Computed values

Within SCAN, TiSnS2Se2 [Pm, #6] (remark: doubtful: it includes the strain energy of another functional's geometry) is found to have a formation energy per atom of -0.83 eV/atom.
Within Stillinger-Weber (force field), ordered Cd0.4Zn0.6S [R3m, #160] (-3% (11-20) biaxial strain, out-of-plane dimension fixed) is found to have an E(ε) − E(0) of 25.85 meV atom⁻¹ and a ⟨σ∥⟩ (tension positive) of -6.882 GPa.
Within DFT-LDA, WCu [Cmme, #67] is found to have a formation energy per atom of 0.23 eV/atom.
PHF2 [P212121] (-1% biaxial strain in the (001) plane) was studied in PBE0@PBE, where its theoretical lowest direct bandgap equals 4.870 eV.